Simulation summary

AlZnSbTe in R3m, rhombohedral, (11-20) facet, 6.5 Å film by HSE12 => theoretical VBM–CBM gap 1.41 eV
Hf3ZrCo4Ni4In4 in P-43m by HSE12s => theoretical VBM–CBM gap 0.00 eV
VHfO$_{4}$ in C2/m, monoclinic, (100) facet, 12.1 Å film by HSE06 => theoretical VBM–CBM gap 3.04 eV
ordered In$_{0.4}$Al$_{0.6}$N in C2, monoclinic, (100) facet, 14.6 Å film by HISS => theoretical VBM–CBM gap 2.04 eV